First-principles data

InAl<sub>2</sub>NAs<sub>2</sub> (11-20) [P3m1], 5.8 Å thick film
functional: DFT (LDA)
remark: doubtful: it includes the strain energy of another functional's geometry
surface energy: 0.89 J/m²

HfB (100) [Cmcm], 10.5 Å thick film
functional: DFT (PBEsol)
surface energy: 3.07 J/m²

CaLa<sub>2</sub>Cu<sub>2</sub>O<sub>6</sub> (101) [I4/mmm], 3.7 Å thick film
functional: hybrid DFT (HSE06)
remark: doubtful: it includes the strain energy of another functional's geometry
surface energy: 0.86 J/m²

Mg<sub>2</sub>Pb<sub>2</sub>SnS<sub>5</sub> (11-20) [R3m], 7.9 Å thick film
functional: vdW-DF2
remark: doubtful: it includes the strain energy of another functional's geometry
surface energy: 0.20 J/m²

Sc<sub>3</sub>Ru<sub>2</sub>Al (110) [P4/mmm], 4.6 Å thick film
functional: r2SCAN+SOC
surface energy: 1.76 J/m²

La<sub>2</sub>Pd<sub>6</sub>Al (10-11) [R-3m], 9.6 Å thick film
functional: DFT (LDA)
remark: doubtful: it includes the strain energy of another functional's geometry
surface energy: 1.37 J/m²

SrPtH<sub>4</sub> (001) [Immm], 7.0 Å thick film
functional: WC
remark: doubtful: it includes the strain energy of another functional's geometry
surface energy: 0.27 J/m²

CaLaPTe [R3m], (11-20) surface, 19.5 Å film
functional: hybrid DFT (HSE06)
surface energy: 0.91 J/m²

Ge<sub>4</sub>C (11-20) [R-3m], 7.4 Å thick film
functional: DFT (PBEsol)
surface energy: 0.75 J/m²

MnFe<sub>2</sub>Ni<sub>3</sub> (101) [P4/mmm], 4.8 Å thick film
functional: DFT (r2SCAN)
remark: doubtful: it includes the strain energy of another functional's geometry
surface energy: 2.28 J/m²

CaSb (10-10) [P6<sub>3</sub>/mmc], 12.3 Å thick film
functional: GAM
remark: doubtful: the k-mesh, or the interpolation on it, may be too coarse
surface energy: 0.38 J/m²

ordered Cd<sub>0.5</sub>Zn<sub>0.5</sub>O (010) [Cmc2<sub>1</sub>], 19.0 Å thick film
functional: r2SCAN+SOC
remark: doubtful: it includes the strain energy of another functional's geometry
surface energy: 1.24 J/m²

BaZn<sub>2</sub>Si<sub>2</sub> (100) [I4/mmm], 4.4 Å thick film
functional: BEEF-vdW
surface energy: 0.78 J/m²

GaAlNAs (110) [P222<sub>1</sub>], 3.6 Å thick film
functional: DFT (LDA)
remark: doubtful: it includes the strain energy of another functional's geometry
surface energy: 0.35 J/m²

Fe4CoPt3 [I4/mmm], (100) surface, 3.8 Å film
functional: DFT (PBEsol)
surface energy: 2.53 J/m²

LaScC (010) [Pmmn], 18.3 Å thick film
functional: DFT (r2SCAN)
surface energy: 0.91 J/m²

Bi2InO4F [C2/m], (010) surface, 5.1 Å film
functional: r2SCAN+D3(BJ)
surface energy: 1.36 J/m²

In<sub>3</sub>Al<sub>2</sub>P<sub>4</sub>As (010) [Imm2], 8.1 Å thick film
functional: DFT (r2SCAN)
remark: doubtful: it includes the strain energy of another functional's geometry
surface energy: 0.80 J/m²

HfTiSi<sub>2</sub>O<sub>8</sub> (010) [Immm], 9.4 Å thick film
functional: hybrid DFT (HSE06)
surface energy: 1.02 J/m²

BaAlSiF (100) [P4/nmm], 8.4 Å thick film
functional: SevenNet-l3i5 (machine-learned potential)
surface energy: 0.53 J/m²

SrNi<sub>2</sub>ZnF<sub>8</sub> (100) [Cmmm], 10.2 Å thick film
functional: DFT (r2SCAN)
surface energy: 0.69 J/m²

HgZn2Te3 [I-4m2], (100) surface, 4.4 Å film
functional: DFT (PBEsol)
surface energy: 0.24 J/m²

K<sub>2</sub>MnHgCl<sub>6</sub> (110) [P-1], 3.6 Å thick film
functional: hybrid DFT (HSE06)
remark: not the ground state
surface energy: 0.11 J/m²

Pb4CdSTe4 [R-3m], (11-20) surface, 6.6 Å film
functional: DFT (PBEsol)
surface energy: 0.44 J/m²